First-principles data

## orthorhombic HgZn3Te4(120) surface [Pmn2_1]
r²SCAN results
surface energy: 0.21 J m⁻²

## tetragonal Sr2Ag2NiO2Se2(105) surface [I4/mmm]
r2SCAN+rVV10 results
remark: a learned potential puts a cut that couldn't be used 0.06 J/m² lower
E_vac − E_CBM (semilocal DFT): 3.73 eV
depth of the valence band maximum below the vacuum level in semilocal DFT: 4.36 eV

## monoclinic Ga6SnTe10 [C2]
a learned potential, on slabs that it relaxed and DFT didn't results
area-weighted surface energy of the Wulff shape (MLIP-relaxed slabs, no DFT relaxation): 0.39 J m⁻²
relative area of the predominant {hkl} family on the equilibrium crystal shape (ECS), from MLIP-optimized slabs without DFT reoptimization: 42 %
flatness of the equilibrium crystal shape from slabs relaxed with a machine-learning potential rather than DFT: 1.345
elongation of the equilibrium crystal shape from slabs relaxed with a machine-learned potential rather than DFT: 1.22
sphericity Ψ of the Wulff construction from slabs optimized with a machine-learned interatomic potential and not with DFT: 0.90

## ZnSnF6 [R-3]
r²SCAN results
formation energy per atom: -2.69 eV atom⁻¹